Calculated properties

HfBeSi [P63/mmc, No. 194] by G₀W₀@r²SCAN => Fermi-level band narrowing in r2SCAN-based single-shot GW 0.00 %, occupied quasiparticle bandwidth from one-shot GW on r2SCAN 7.34 eV, quasiparticle residue Z_F at the Fermi surface in G₀W₀ starting from r2SCAN 0.742
Sn5S6 [C2/m, No. 12] by G₀W₀@r²SCAN => Fermi-level band narrowing in r2SCAN-based single-shot GW -2 %, occupied quasiparticle bandwidth from one-shot GW on r2SCAN 8.59 eV, quasiparticle residue Z_F at the Fermi surface in G₀W₀ starting from r2SCAN 0.704